Cd2ZnTe3 (C2); DFT (r2SCAN); cell volume per atom 32.9 Å3/atom
Sr4Mg3Ag, (110)-oriented film, ≈11-Å-thick layer, indices in the ordered crystal's lattice basis; hybrid DFT (HSE06); calculated band gap 0.00 eV
Ba2InTe4 (#11); HISS; calculated band gap 0.00 eV
Nb6CN2, (10-10) film, about 9 Å thick (on the ordered crystal's own axes); optB88-vdW; density of states within about 0.2 eV of the Fermi energy 0.725 states/eV per atom
LiH3O2 (#12), neutral v_H center (site 1 of 2), 48 atoms per supercell, pure elements as reference; DFT (LDA) (remark: doubtful: it includes the strain energy of another functional's geometry); defect formation enthalpy ΔH_f 3.55 eV
Ag5Al (P-62m), (10-10) surface, 17.1 Å film; PET-OMat-S (machine-learned potential); surface energy per unit area 0.89 J m⁻²
HfCoAl2 (#63); MACE-MPA-0 (machine-learned potential); cell volume per atom 15.4 Å3/atom
Ir2CoZn, (110)-oriented film, thickness ≈ 8 Å, Ni substituted for the outermost Co; DFT (r2SCAN); magnetization M 0.39 μB/atom
Ba2SrIn2As4 (#2), neutral v_Sr center, 36 atoms per supercell, pure elements as reference; DFT (PBEsol); defect formation enthalpy ΔH_f 3.48 eV
Te2AsPS (#12); rVV10; formation energy 0.01 eV atom⁻¹
LiSc2NbN4 (Fmm2), Y substituting for Sc, 1 in 8; hybrid DFT (HSE06); calculated maximum bandgap in the neighbourhood of the Fermi energy 1.743 eV; calculated energy gap between occupied and unoccupied states 1.743 eV
TiNb5Mo4Co2 (#107); DFT (r2SCAN); mass density 8.923 g/cm^3; mean nearest-neighbor separation 2.716 Å; a 4.494 Å; c lattice constant 18.69 Å; average nearest-neighbor distance around Ti (CN = 8) 2.711 Å; average nearest-neighbor distance around Nb (CN = 8) 2.739 Å